{"formula": "D022 VNi3", "sg": "I4/mmm, #139", "xc": "DFT (r2SCAN)", "mean energy of a set of vacancies [eV]": 1.78}
{"formula": "tetragonal TaNi3", "xc": "DFT (r2SCAN)", "mean energy of a set of vacancies [eV]": 1.86}